| formula | symmetry | case | theory | remark | result | measured |
|---|---|---|---|---|---|---|
| CsRaBiTeO$_6$ | P4$_2$/mmc | - | DFT (PBEsol) | - | mean atomic volume 15.9 Å³ per atom | - |
| double perovskite La$_2$MgHfO$_6$ | - | - | DFT (r2SCAN) | - | formation enthalpy -3.63 eV per atom | - |
| K2ZnSiSe4 | I-42m | - | the study of doping limits (r2SCAN, against HSE06's band edges) | - | n-type Fermi-level pinning position below the conduction band edge 1.72 eV | - |
| Lu$_2$MgPd$_2$ | P4/mbm | - | DFT (r2SCAN) | - | calculated density 9.28 g/cm^3; signed distance to the hull of all other phases (positive above) 2 meV atom⁻¹; atomization energy per atom 4.50 eV per atom; D(E$_F$) 0.62 per eV per atom | - |
| Ta$_8$Cu$_7$Hg$_2$ | I4/mmm | - | DFT (r2SCAN) | - | formation enthalpy 0.10 eV per atom | - |
| ordered In$_{0.5}$Ga$_{0.5}$Bi | I$\bar{4}$2d | - | r2SCAN+rVV10 | - | elongation of the Wulff polyhedron 1; flatness of the crystal's equilibrium form 1.02; dominant facet family's share of the equilibrium crystal shape (ECS) area 47 %; mean surface energy of the equilibrium morphology 0.48 J m-2; 5 nm particle formation energy 0.118 eV per atom; Wulff crystal sphericity 0.95 | - |
| Na2Si2O3Se2 | P321 | - | DFT (r2SCAN) | - | calculated density 2.65 g/cm^3; signed distance to the hull of all other phases (positive above) 39 meV atom⁻¹; atomization energy per atom 4.83 eV per atom | - |
| In$_2$(CN$_2$)$_3$ | R$\bar{3}$c | - | DFT (r2SCAN) | - | high-frequency dielectric constant ε$_∞$ (r2SCAN) 3.81 | - |
| CuTe | R-3m | - | r2SCAN+D4 | - | calculated density 6.77 g/cm^3; signed distance to the hull of all other phases (positive above) 75 meV atom⁻¹; D(E$_F$) 0.61 per eV per atom | CuTe (vulcanite, Pmmn): density 7.1 g/cm³ (calculated from X-ray cell) |
| Mg$_2$PdO$_4$ | P4$_1$22 | - | r2SCAN+rVV10 | - | shear modulus of elasticity 65 GPa; E-modulus 171 GPa | - |
| cadmium selenogallate (CdGa$_2$Se$_4$) | R3 | La replacing Cd | a hydrogen-like model (on r2SCAN+rVV10's band mass) | a hydrogen-like estimate | La donor level below the conduction band minimum (HSE06) 0.03 eV; min(E$_T$ − E$_V$, E$_C$ − E$_T$) for the deepest defect level in HSE06 0.03 eV | - |
| Ir$_3$Si$_4$ | Pnma | (011)-oriented surface | DFT (r2SCAN) | - | specific surface energy 1.57 J m-2 | - |